DFT results

r2SCAN meta-GGA gives copper metaborate in #15 (remark: not the ground state) a magnetic moment of 0.1 μB per atom.